{"formula": "GaLaSrO4", "sg": "#107", "case": "(100) facet, film thickness 3.8 Å", "xc": "r²SCAN+D3(BJ)-ATM", "remark": "doubtful: it includes the strain energy of another functional's geometry", "specific surface energy [J/m²]": 1.16}
{"formula": "Ga2InZr2", "sg": "#127", "case": "neutral point defect Zr_i, 30-site supercell", "xc": "r²SCAN", "max. displacement of host atoms [Å]": 2.762}
{"formula": "Au6Y4SiGe", "sg": "#42", "xc": "r²SCAN", "DOS near EF (about ±0.4 eV) [states/eV per atom]": 0.431}
{"formula": "Na2KP", "sg": "#225", "case": "(110) facet, film thickness 5.1 Å", "xc": "SCAN+rVV10", "electron affinity [eV]": 2.00}
{"formula": "AlGa8Pd6", "sg": "#148", "case": "(10-11) facet, film thickness 11.7 Å", "xc": "r²SCAN", "DOS near EF (about ±0.2 eV) [states/eV per atom]": 0.315}
{"formula": "MoZnF6", "sg": "#148", "case": "(11-20) facet, film thickness 10.4 Å", "xc": "HSE06", "computed VBM–CBM gap [eV]": 1.44}
{"formula": "Pd2La3Si2N3", "sg": "#139", "case": "(100) facet, film thickness 5.8 Å", "xc": "r²SCAN", "average nearest-neighbor distance ⟨dNN⟩ [Å]": 2.131, "slab thickness between the outermost nuclei [Å]": 4.302, "minimum nearest-neighbour distance [Å]": 1.711}
{"formula": "NbLi3O4", "sg": "#139", "case": "(100) facet, film thickness 6.1 Å", "xc": "PET-OMat-S (machine-learned potential)", "specific surface energy [J/m²]": 0.62}
{"formula": "AlIn2Sr2", "sg": "#12", "xc": "r²SCAN", "DOS near EF (about ±0.2 eV) [states/eV per atom]": 0.439}
{"formula": "Ir8W", "sg": "#139", "case": "(001) facet, film thickness 3.8 Å", "xc": "r²SCAN", "specific surface energy [J/m²]": 3.28}
{"formula": "Ta2CN", "sg": "Cmc21", "case": "(110) surface, 12.4 Å film", "xc": "r²SCAN+rVV10", "specific surface energy [J/m²]": 3.26}
{"formula": "La2PoH4", "sg": "#166", "case": "neutral point defect Cu_i, 49-atom cell, chemical potentials of the pure elements", "xc": "LDA", "remark": "doubtful: it includes the strain energy of another functional's geometry", "energy of formation [eV]": 1.26}
{"formula": "Pt3RhRu4", "sg": "#99", "case": "(110) facet, film thickness 5.7 Å", "xc": "PBEsol", "work function [eV]": 5.22}
{"formula": "MnGeCl4", "sg": "#12", "case": "isolated sheet, 1L", "xc": "MS0", "remark": "doubtful: it includes the strain energy of another functional's geometry", "E_f [eV per atom]": -1.05}
{"formula": "TaTi2", "sg": "#191", "case": "(10-11) facet, film thickness 9.1 Å", "xc": "HSE06", "remark": "doubtful: the cells may differ in a second way, such as a distortion that only some of them made, so their differences needn't come from the stated change", "DOS near EF (about ±0.2 eV) [states/eV per atom]": 1.094}
{"formula": "Ag2CuAl", "sg": "P4mm", "case": "Sn substituting for Al, 1 in 8", "xc": "r²SCAN", "DOS near EF (about ±0.4 eV) [states/eV per atom]": 0.241}
{"formula": "HBiSe2O6", "sg": "#36", "xc": "HSE12", "remark": "doubtful", "mh* (harmonic average over directions) [m_0]": 3.836}
{"formula": "BaSrPdAg", "sg": "F-43m", "xc": "PBEsol", "remark": "without LO-TO splitting", "top zone-centre optical mode [cm-1]": 112}
{"formula": "CaMg2AsP", "sg": "Cmmm", "xc": "WC", "remark": "doubtful", "conduction-band effective mass [m_0]": 0.30}
{"formula": "AlCuPdY3Mg3", "sg": "#143", "case": "neutral point defect Pd_Mg, 27-site supercell", "xc": "r²SCAN+SOC", "DOS near EF (about ±0.4 eV) [states/eV per atom]": 0.697}
{"formula": "LaMo23Ir8", "sg": "I-4m2", "xc": "optB88-vdW", "remark": "doubtful: the cell's symmetry or starting geometry may have kept it from a lower structure", "DOS near EF (about ±0.4 eV) [states/eV per atom]": 1.138}
{"formula": "Ca2NF", "sg": "#227", "case": "(001) facet, film thickness 4.9 Å", "xc": "PBEsol", "specific surface energy [J/m²]": 0.64}
{"formula": "GaFe2Ti3", "sg": "#123", "xc": "HSE06", "remark": "doubtful: it includes the strain energy of another functional's geometry", "E_f [eV per atom]": -0.08}
{"formula": "MgGeP2", "sg": "#122", "case": "point defect Pt_Ge, site fraction 1/8", "observed": "undoped MgGeP2 (sphalerite, F-43m): band gap = 2.0 eV", "xc": "HSE06", "computed widest gap in the density of states around EF [eV]": 0.857, "computed electronic gap between occupied and empty levels [eV]": 0.000}